First-principles data

formula; space group; system; method; average nearest-neighbor distance ⟨dNN⟩ [Å]; z_max − z_min of the slab's atomic positions [Å]; shortest interatomic distance [Å]
Pd8Au2Te; C2/m; (100) surface, 13.7 Å film; DFT-r2SCAN; 2.720; 12.89; 2.631
CaIn₂SnBi₂; Pmc2₁, #26; (010) surface plane, slab thickness = 10.7 Å; DFT-PBEsol; 3.086; 9.272; 2.950